Computed values

TiNb5 in C2/m
functional: DFT-PBEsol
bulk modulus: 169 GPa

rhombohedral ordered In$_{0.25}$Al$_{0.75}$As$_{0.5}$Sb$_{0.5}$ in R3m
functional: PET-OMAD-S (machine-learned potential)
bulk modulus: 55 GPa